Calculated properties

## F-covered Si(110) with one adatom bound to each topmost Si, etch step (*Si)(*SiF)2SiF + F2(g) → (*Si)(*SiF)SiF2 + *SiF2 (F2 breaking the Si-Si chain bond), 1.25 nm² cell
r²SCAN+rVV10 results
remark: the molecule's second half may instead land elsewhere or escape
shorter of the two new Si-F bond lengths in the product: 1.60 Å
product Si-F bond length, longer of two newly formed bonds: 1.60 Å

## amorphous SiO2 with an OH coverage of 4.1 nm⁻², etch step (*O)2Si(OH)2 + HF(g) → (*O)SiF(OH)2 + *OH (HF breaking the Si-O back bond), at a site where one Si atom starts bonded to O at 1.60, O at 1.63, O at 1.64, O at 1.64 Å, 1.45 nm² cell
r²SCAN+rVV10 results
remark: one patch of a glass that a learned potential made; one site of one small amorphous model; the surface is metastable, as it has a lower form
new Si–F bond length in the product: 1.60 Å
new O–H bond length in the product: 0.96 Å